Simulation summary

## tungsten (W) (Im-3m), ordered alloy with Cr substituting for 1 of 16 W atoms, neutral W15Cr cell of symmetry Pm-3m, in tension along [100], other stresses relaxed
DFT-r2SCAN results
remark: run without spin, though a magnetic state lies lower at the highest stress
distance between the W-W neighbours that the load stretches most (at 0% tensile strain): 3.177 Å
distance between the W-W neighbours that the load stretches most (at 1% tensile strain): 3.209 Å
distance between the W-W neighbours that the load stretches most (at 2.5% tensile strain): 3.257 Å
distance between the W-W neighbours that the load stretches most (at 5% tensile strain): 3.339 Å
distance between the W-W neighbours that the load stretches most (at 7.5% tensile strain): 3.419 Å
distance between the W-W neighbours that the load stretches most (at 10% tensile strain): 3.503 Å